DFT results

| compound | symmetry | case | theory | average DOS within approximately ±0.4 eV of the Fermi level [states/eV per atom] |
|---|---|---|---|---|
| GaGe3Te4Y8 | R-3m | tin-on-germanium substitution (Sn_Ge), 1 in 6 | GGA-PBEsol | 0.435 |
| Al2AsInN2 | Cm | sulfur-on-nitrogen substitution (S_N) (site 1 of 4), 1 in 12 | optB88-vdW | 0.085 |
| Mg4NiAu2 | R-3m | neutral Au-on-Mg antisite (7-fold site), 28-atom cell | GGA-PBEsol | 0.366 |
| Ag3SiTe4 | I-42m | aluminum-on-silicon substitution (Al_Si), 1 in 5 | r2SCAN+SOC | 0.475 |